First-principles data

We ran a collision-limit estimate on ωB97M(2)//PBE0-D3(BJ) on the gas-phase reaction AlCl3(C2H4) → AlCl3 + C2H4 (remark: not checked against measurements) and found that its upper-limit estimate of log10(k_∞ / s⁻¹) at T = 200 °C is 11.1, its upper-limit estimate of log10(k_∞ / s⁻¹) at T = 300 °C is 12.1 and its upper-limit estimate of log10(k_∞ / s⁻¹) at T = 400 °C is 12.7. When the gas-phase reaction Ti(CH2tBu)(NMe2)3 → Ti(NMe2)3 + CH2tBu is calculated with a collision-limit estimate on ωB97M-V//PBE0-D3(BJ) (remark: not checked against measurements), the upper-limit estimate of log10(k_∞ / s⁻¹) at T = 200 °C is -6.9, the upper-limit estimate of log10(k_∞ / s⁻¹) at T = 300 °C is -2.1 and the upper-limit estimate of log10(k_∞ / s⁻¹) at T = 400 °C is 1.2. When the gas-phase reaction SiCl3(hfac) → SiCl3 + hfac (hfac: hexafluoroacetylacetonato) is calculated with a collision-limit estimate on CCSD(T)//PBE0-D3(BJ) (remark: not checked against measurements), the upper-limit estimate of log10(k_∞ / s⁻¹) at T = 200 °C is -25.4, the upper-limit estimate of log10(k_∞ / s⁻¹) at T = 300 °C is -17.3 and the upper-limit estimate of log10(k_∞ / s⁻¹) at T = 400 °C is -11.6. When the gas-phase reaction Ni(CO)3(thf) → Ni(CO)2(thf) + CO (thf: tetrahydrofuran) is calculated with a collision-limit estimate on ωB97M(2)//PBE0-D3(BJ) (remark: not checked against measurements), the upper-limit estimate of log10(k_∞ / s⁻¹) at T = 200 °C is 3.4, the upper-limit estimate of log10(k_∞ / s⁻¹) at T = 300 °C is 5.9 and the upper-limit estimate of log10(k_∞ / s⁻¹) at T = 400 °C is 7.7. When the gas-phase reaction PbI3 → PbI2 + I is calculated with a collision-limit estimate on PBE0-D3(BJ) (remark: not checked against measurements), the upper-limit estimate of log10(k_∞ / s⁻¹) at T = 200 °C is 8.4, the upper-limit estimate of log10(k_∞ / s⁻¹) at T = 300 °C is 9.8 and the upper-limit estimate of log10(k_∞ / s⁻¹) at T = 400 °C is 10.7. When the gas-phase reaction [Sn(OiPr)4]2 → 2 Sn(OiPr)4 is calculated with a collision-limit estimate on r2SCAN-D4//PBE0-D3(BJ) (remark: not checked against measurements), the upper-limit estimate of log10(k_∞ / s⁻¹) at T = 200 °C is 5.6, the upper-limit estimate of log10(k_∞ / s⁻¹) at T = 300 °C is 8.2 and the upper-limit estimate of log10(k_∞ / s⁻¹) at T = 400 °C is 9.9. We ran a collision-limit estimate on PBE0-D3(BJ) on the gas-phase reaction Rh(hfac)(CO)2 → Rh(hfac)(CO) + CO (hfac: hexafluoroacetylacetonato) (remark: not checked against measurements) and found that its upper-limit estimate of log10(k_∞ / s⁻¹) at T = 200 °C is -6.6, its upper-limit estimate of log10(k_∞ / s⁻¹) at T = 300 °C is -2.3 and its upper-limit estimate of log10(k_∞ / s⁻¹) at T = 400 °C is 0.8. We ran a collision-limit estimate on ωB97M(2)//PBE0-D3(BJ) on the gas-phase reaction ZrEt(NMe2)3 → ZrEt(NMe2)2 + NMe2 (remark: not checked against measurements) and found that its upper-limit estimate of log10(k_∞ / s⁻¹) at T = 200 °C is -22.6, its upper-limit estimate of log10(k_∞ / s⁻¹) at T = 300 °C is -15.2 and its upper-limit estimate of log10(k_∞ / s⁻¹) at T = 400 °C is -10.0. When the gas-phase reaction SnCl3(OEt) → SnCl2(OEt) + Cl is calculated with a collision-limit estimate on CCSD(T)//PBE0-D3(BJ) (remark: not checked against measurements), the upper-limit estimate of log10(k_∞ / s⁻¹) at T = 200 °C is -21.5, the upper-limit estimate of log10(k_∞ / s⁻¹) at T = 300 °C is -14.8 and the upper-limit estimate of log10(k_∞ / s⁻¹) at T = 400 °C is -10.0. We ran a collision-limit estimate on ωB97M(2)//PBE0-D3(BJ) on the gas-phase reaction HfCl4(thf) → HfCl4 + THF (thf: tetrahydrofuran) (remark: not checked against measurements) and found that its upper-limit estimate of log10(k_∞ / s⁻¹) at T = 200 °C is 7.5, its upper-limit estimate of log10(k_∞ / s⁻¹) at T = 300 °C is 9.4 and its upper-limit estimate of log10(k_∞ / s⁻¹) at T = 400 °C is 10.6. We ran a collision-limit estimate on PBE0-D3(BJ) on the gas-phase reaction Ag(OH) → Ag + OH (remark: not checked against measurements) and found that its upper-limit estimate of log10(k_∞ / s⁻¹) at T = 200 °C is -8.7, its upper-limit estimate of log10(k_∞ / s⁻¹) at T = 300 °C is -4.5 and its upper-limit estimate of log10(k_∞ / s⁻¹) at T = 400 °C is -1.6. When the gas-phase reaction SnH3(NiPr2) → SnH3 + NiPr2 is calculated with a collision-limit estimate on CCSD(T)//PBE0-D3(BJ) (remark: not checked against measurements), the upper-limit estimate of log10(k_∞ / s⁻¹) at T = 200 °C is -8.7, the upper-limit estimate of log10(k_∞ / s⁻¹) at T = 300 °C is -3.9 and the upper-limit estimate of log10(k_∞ / s⁻¹) at T = 400 °C is -0.6.